DFT results

Crystal & Space group & Functional & net spin moment [Bohr magnetons per atom] \\
\hline
CrTiTaO$_{6}$ & #102 & r²SCAN+U & 0.00 \\